Simulation summary

Within LDA, the Pd₂Ge(101) surface (I4/mmm, tetragonal) (13.3 Å thick layer) is found to have a density of states within about 0.2 eV of the Fermi level of 0.298 states/eV per atom.